HSE06 ΔSCF on r²SCAN+rVV10 geometries gives a Cl atom (bonded to Ti; one of 4 alike) of intact adsorbed TiCl4 on AlN(10-10), with one NH2 on each top Al and one H on each top N (coverage 1.08 per nm²) (remark: not checked against measurements) a Cl 2p3/2 XPS chemical shift referenced to the Cl atom bonded to Ti in the free TiCl4 molecule of -3.66 eV. HSE06 ΔSCF on r²SCAN+rVV10 geometries predicts that a Cl atom (in Cl4Si2; bonded to Si) of the adsorbed product of the step O-H* + O-Si(SiCl3)Cl2* → (O)2Si(SiCl3)Cl* + HCl (earlier: Si2Cl6 binds at O-H and loses Cl as HCl; SiCl3 = trichlorosilyl) on hydroxylated α-Al2O3(0001), with 15.3 bridging OH per nm² (coverage 0.73 per nm²) (remark: not checked against measurements; the product may have lower forms) has a Cl 2p3/2 XPS chemical shift referenced to the Cl atom bonded to Si in the free Si2Cl6 molecule of -2.91 eV. PBEsol ΔSCF on r²SCAN+rVV10 geometries gives a Cl atom (in Cl4Ta; bonded to Ta, and to Si of the surface) of reacted TaCl5 (split into Cl4Ta (on Si) and Cl (on Si)) on bare Si(100), with buckled dimers (p(2×2)) (coverage 0.85 per nm²) (remark: not checked against measurements; other products may be lower) a Cl 2p3/2 CLS relative to gas-phase TaCl5 (Cl bonded to Ta, averaged over 5 atoms) of -1.42 eV. r²SCAN ΔSCF on r²SCAN+rVV10 geometries predicts that a Cl atom (in AlCl2; bonded to Al) of reacted AlCl3 (split into AlCl2 (on Ga and N) and Cl (on Ga)) on pristine GaN (10-10) facet (coverage 1.01 per nm²) (remark: not checked against measurements; other products may be lower) has a Cl 2p3/2 XPS chemical shift referenced to the Cl atom bonded to Al in the free AlCl3 molecule of -2.01 eV, an initial-state contribution to the Cl 2p3/2 core-level shift relative to Cl bonded to Al in gas-phase AlCl3 of -0.34 eV and a core-hole screening part of the Cl 2p3/2 CLS relative to Cl bonded to Al in an isolated AlCl3 molecule of -1.67 eV. r²SCAN ΔSCF on r²SCAN+rVV10 geometries gives a Cl atom (bonded to Nb; Cl-Nb 2.32 Å; one of 4 alike) of intact adsorbed NbCl5 on α-cristobalite SiO2 (101) with a trimethylsiloxy grafting density of 2.4 nm⁻² and a surface OH density of 2.4 nm⁻² (coverage 0.61 per nm²) (remark: not checked against measurements; one of several forms of this termination) a Cl 2p3/2 CLS relative to gas-phase NbCl5 (Cl bonded to Nb, averaged over 5 atoms) of -1.97 eV, an initial-state contribution to the Cl 2p3/2 core-level shift relative to Cl bonded to Nb in gaseous NbCl5, a mean over 5 such atoms of -1.05 eV and a core-hole screening (final-state) term of the Cl 2p3/2 shift relative to Cl bonded to Nb in gaseous NbCl5, a 5-atom average of -0.92 eV. PBEsol ΔSCF on r²SCAN+rVV10 geometries gives a Cl atom (in Cl2Hf; bonded to Hf, and to Hf of the surface) of the adsorbed product of the step O-H* + O-HfCl3* → (O)2HfCl2* + HCl (earlier: HfCl4 binds at O-H and loses Cl as HCl) on amorphous HfO2 surface at a coverage of 6.7 OH per nm² (coverage 0.84 per nm²) (remark: not checked against measurements; one small patch, and a learned potential made the glass; the product may have lower forms) a Cl 2p3/2 XPS chemical shift referenced to the Cl atom bonded to Hf in the free HfCl4 molecule of -2.98 eV. r²SCAN ΔSCF on r²SCAN+rVV10 geometries gives a Cl atom (bonded to Ti of the surface; one of 3 alike) of reacted PCl3 (split into P (on Si and Ti) and 3 × Cl (on Ti)) on bare (001) surface of C54-TiSi2 (coverage 0.64 per nm²) (remark: not checked against measurements; the thin slab distorts; the surface is metastable, as it has a lower form; other products may be lower) a ΔBE(Cl 2p3/2) vs. Cl bonded to P in PCl3(g) (adsorbate-free surface work function Φ added) of -4.81 eV, a Cl 2p3/2 BE shift, initial-state part (adsorbate-free surface WF added, reference: Cl bonded to P in gas-phase PCl3) of -2.10 eV and a Cl 2p3/2 BE shift due to final-state effects, referenced to Cl bound to P in PCl3 vapor (WF of the adsorbate-free surface added to the BE) of -2.71 eV. HSE06 ΔSCF on r²SCAN+rVV10 geometries gives a Cl atom (bonded to Si of the surface) of reacted HCl (split into Cl (on Si) and H (on N)) on adsorbate-free β-Si3N4(10-10) (coverage 0.76 per nm²) (remark: not checked against measurements; other products may be lower) a Cl 2p3/2 XPS chemical shift referenced to the Cl atom bonded to H in the free HCl molecule of -1.94 eV. RPBE ΔSCF on r²SCAN+rVV10 geometries gives a Cl atom (bonded to Zr, and to W of the surface; one of 3 alike) of intact adsorbed ZrCl4 on clean W(110) surface (coverage 0.88 per nm²) (remark: not checked against measurements; partly dissociated, with a bond stretched by over 18%) a ΔBE(Cl 2p3/2) vs. Cl bonded to Zr in ZrCl4(g) (adsorbate-free surface work function Φ added) of -2.26 eV. r²SCAN ΔSCF on r²SCAN+rVV10 geometries predicts that a Cl atom (bonded to Si, and to Zn of the surface) of intact adsorbed SiH2Cl2 on hydroxylated wurtzite ZnO(0001), with 5.6 bridging OH per nm² (coverage 0.92 per nm²) (remark: not checked against measurements; the slab has an unscreened polarization field; at best metastable, as a reacted form is lower; a bond of the surface opens) has a Cl 2p3/2 XPS chemical shift referenced to the Cl atom bonded to Si in the free SiH2Cl2 molecule of -3.35 eV, an initial-state contribution to the Cl 2p3/2 core-level shift relative to Cl bonded to Si in gas-phase SiH2Cl2 of -1.60 eV and a core-hole screening part of the Cl 2p3/2 CLS relative to Cl bonded to Si in an isolated SiH2Cl2 molecule of -1.75 eV.